DFT results

With SevenNet-0+D3(BJ) (machine-learned potential), we obtain for a neutral vacancy on the Bi sublattice in Sr₂Bi₂O₅ [P2₁/c] (36-atom cell, μi = μi(pure element)) a defect formation enthalpy ΔHf of 5.02 eV.
With DFT-r2SCAN, we obtain for a neutral vacancy on the Pt sublattice in Y₅Co₂Pt [Fmmm] (32-atom cell, μi = μi(pure element)) a defect formation enthalpy ΔHf of 4.01 eV.
With DFT-HSE06, we obtain for a neutral vacancy on the Ga sublattice in Sc₃ZnGa₂ [P4/mmm] (24-atom cell, μi = μi(pure element)) (remark: doubtful: it includes the strain energy of another functional's geometry) a defect formation enthalpy ΔHf of 1.50 eV.
With DFT (LDA), we obtain for a neutral vacancy on the K sublattice (19-fold site) in KGa₃ [F222] (24-atom host supercell, K-rich regime) a defect formation enthalpy ΔHf of 1.10 eV.
With DFT-r2SCAN, we obtain for a neutral Fe vacancy (next to 11 Fe and 3 Sn) in Fe5Sn [P-3m1] (36-atom cell, Sn-rich) (remark: doubtful: it includes the strain energy of another functional's geometry) a defect formation enthalpy ΔHf of 0.97 eV.
With DFT-HSE06, we obtain for a neutral Se vacancy in Y3SeS2 [P-3m1] (24-atom cell, from the pure elements) (remark: doubtful: it includes the strain energy of another functional's geometry) a defect formation enthalpy ΔHf of 3.94 eV.
Calculations on a neutral Co-on-C antisite in La₂CoCuC [P4/mmm] (30-atom cell, μi = μi(pure element)) with SOGGA11 (remark: doubtful: it includes the strain energy of another functional's geometry) yield a defect formation enthalpy ΔHf of 1.86 eV.
Calculations on a neutral Te vacancy in Y5SnTe4 [I4/m] (30-atom cell, from the pure elements) with DFT (LDA) (remark: doubtful: it includes the strain energy of another functional's geometry) yield a defect formation enthalpy ΔHf of 4.25 eV.
Calculations on a neutral vacancy on the Ga sublattice (site 6 of 7) in Ga₇PSb₆ [P1] (28-atom cell, μi = μi(pure element)) with PBEsol+D3(BJ) (remark: doubtful: it includes the strain energy of another functional's geometry) yield a defect formation enthalpy ΔHf of 2.09 eV.
With DFT-r2SCAN, we obtain for a neutral vacancy on the Rh sublattice in Ir₇Rh [Fm3̄m] (32-atom host supercell, Rh-rich regime) (remark: doubtful) a defect formation enthalpy ΔHf of 1.84 eV.
With PET-OMat-S+D3(BJ) (machine-learned potential), we obtain for a neutral vacancy on the Sb sublattice (site 2 of 4) in Bi₂Sb₄Se₃Te₆ [P3m1] (45-atom cell, μi = μi(pure element)) a defect formation enthalpy ΔHf of 1.43 eV.
Calculations on a neutral O vacancy (4-fold site) in RuCu2O5 [C2/m] (32-atom cell, from the pure elements) with r2SCAN+D3(BJ) yield a defect formation enthalpy ΔHf of 1.93 eV.
Calculations on a neutral B interstitial defect in SrAu₄Sb [F4̄3m] (24-atom cell, μi = μi(pure element)) with DFT-PBEsol yield a defect formation enthalpy ΔHf of 1.39 eV.
With DFT-r2SCAN, we obtain for a neutral H interstitial defect in Zn₂SnSi₂O₈ [C2/m] (26-atom cell, μi = μi(pure element)) a defect formation enthalpy ΔHf of 1.17 eV.
Calculations on a neutral Cu-on-Ag antisite in AgCu4In [F-43m] (24-atom cell, from the pure elements) with BLYP (remark: doubtful: it includes the strain energy of another functional's geometry) yield a defect formation enthalpy ΔHf of -0.04 eV.
Calculations on a neutral O vacancy (4-fold site) in SrPtO3 [Cmcm] (30-atom cell, from the pure elements) with DFT-r2SCAN (remark: doubtful) yield a defect formation enthalpy ΔHf of 2.81 eV.
Calculations on a neutral As-on-P antisite (site 2 of 2) in La₆As₂P₃Se [P1̄] (36-atom cell, μi = μi(pure element)) with DFT-HSE06 (remark: doubtful: it includes the strain energy of another functional's geometry) yield a defect formation enthalpy ΔHf of -0.02 eV.
With SOGGA, we obtain for a neutral Cu interstitial in SrVZnF6 [P312] (27-atom cell, from the pure elements) (remark: doubtful: it includes the strain energy of another functional's geometry) a defect formation enthalpy ΔHf of 2.57 eV.
With DFT-PBEsol, we obtain for a neutral Nb-on-Ta antisite in TaNb₃W₂C₃ [P3m1] (36-atom cell, μi = μi(pure element)) a defect formation enthalpy ΔHf of 0.16 eV.
With PET-OMAD-S (machine-learned potential), we obtain for a neutral vacancy on the Nb sublattice (site 1 of 3) in TaNb₃P₄ [Cm] (24-atom cell, μi = μi(pure element)) a defect formation enthalpy ΔHf of 3.89 eV.
Calculations on a neutral Mg-on-In antisite in Mg2VIn3S8 [R-3m] (28-atom cell, from the pure elements) with DFT-r2SCAN (remark: doubtful: the reference from which the result counts may be unsound) yield a defect formation enthalpy ΔHf of -1.07 eV.
Calculations on a neutral vacancy on the Sn sublattice (site 3 of 3) in Sn₃Ge₇Si₆ [Cm] (32-atom cell, μi = μi(pure element)) with DFT-HSE06 (remark: doubtful: it includes the strain energy of another functional's geometry) yield a defect formation enthalpy ΔHf of 1.88 eV.
Calculations on a neutral vacancy on the Ni sublattice in NiGaSn [F4̄3m] (24-atom cell, μi = μi(pure element)) with DFT-PBEsol yield a defect formation enthalpy ΔHf of 1.09 eV.
Calculations on a neutral Yb-on-Hg antisite in YbHg [Pm3̄m] (32-atom host supercell, Yb-rich regime) with r2SCAN+D4 (remark: doubtful: it includes the strain energy of another functional's geometry) yield a defect formation enthalpy ΔHf of 0.18 eV.